When Co3NiGeSi3 (Pm) is calculated with PW91, the mean density of states in a window of roughly ±0.2 eV centred on EF is 0.463 states/eV per atom.